First-principles data

We ran TPSS on Ba$_2$Cl$_2$FH (No. 115) and found that its CBM effective mass is 0.59 mₑ.
We ran GAM on Cu$_2$HgS$_2$Se$_2$Si (No. 42) and found that its CBM effective mass is 0.15 mₑ.